## Zn on Hf's site near the interface of amorphous HfO2 on amorphous InGaZn4O7, 2.5 Å into the amorphous HfO2 from interface 1, at a site bonded to 7 O
HSE06 results
remark: one site in one model; shallow levels aren't counted
stable charge state at the VBM of amorphous InGaZn4O7: 2 e
q at EF = E_CBM of amorphous InGaZn4O7: -2 e